{"compound": "Rb7GaP8O24", "space_group": "No. 1", "method": "DFT-HSE06", "calculated electronic band gap [eV]": 5.65}
{"compound": "FeNiPtCu", "space_group": "No. 47", "method": "DFT-PBEsol", "phonon contribution to the resistivity at T = 300 K along the best-conducting axis [μΩ cm]": 3.30, "average transport spin polarization P (phonon scattering only) [%]": 87, "magnitude of the mean phonon-limited current spin polarization [%]": 87, "highest spin polarisation of the phonon-limited conductivity along any direction [%]": 90}
{"compound": "Pt5Si3", "space_group": "No. 55", "method": "DFT-r2SCAN", "rigidity modulus [GPa]": 35, "Young's modulus [GPa]": 99}
{"compound": "BiAsSe3", "space_group": "No. 62", "system": "(100)-oriented surface", "method": "r²SCAN+rVV10", "surface energy per unit area [J/m^2]": 0.26}
{"compound": "Ba2ZnGa7", "space_group": "No. 115", "method": "DFT-r2SCAN", "B0 [GPa]": 54}
{"compound": "Cu2ZnAl", "space_group": "No. 123", "method": "DFT-r2SCAN", "phonon contribution to the resistivity at T = 300 K along the best-conducting axis [μΩ cm]": 4.91, "ratio of the largest to the smallest principal resistivity": 1.07, "phonon-limited resistivity at 77 K from the Ziman formula (r2SCAN) [μΩ cm]": 0.88, "phonon-limited (1/ρ)(dρ/dT) at T = 300 K from r2SCAN [% per K]": 0.362, "Drude mean free time of electrons at 300 K from the r2SCAN functional [fs]": 14.7, "r2SCAN plasma frequency [eV]": 8.04}
{"compound": "Sc2Sn3TeO12", "space_group": "No. 35", "method": "DFT-HSE06", "calculated minimum direct energy gap [eV]": 3.39}
{"compound": "ordered CdAs1.5P0.5", "space_group": "No. 5", "method": "DFT-HSE06", "calculated electronic band gap [eV]": 1.07}
{"compound": "GaHf3N2", "space_group": "P63/mmc", "method": "r²SCAN+rVV10", "hyperbolic bandwidth [eV]": 0.00, "metric chroma (C*)": 6, "CIELAB lightness": 83, "a* value": -4, "b*": 4, "lowest plasma energy ħω_p over all polarisations [eV]": 3.00}
{"compound": "YCuGaSi", "space_group": "No. 63", "method": "DFT-r2SCAN", "B0 [GPa]": 105}
{"compound": "Zn3CoS4", "space_group": "No. 121", "system": "temperature: 300", "method": "Boltzmann equation in r²SCAN", "average phonon broadening relative to mode frequency at 300 K from the BTE with the r2SCAN functional [%]": 1.63, "off-diagonal share of the lattice thermal conductivity at 300 K from r2SCAN Boltzmann transport [%]": 0.51}
{"compound": "RuRh3Al4", "space_group": "No. 229", "method": "DFT-r2SCAN", "theoretical density [g/cm^3]": 8.16, "energy above the convex hull of competing phases [meV atom⁻¹]": -8, "E_coh per atom [eV per atom]": 5.73, "DOS(EF) [per eV per atom]": 0.19}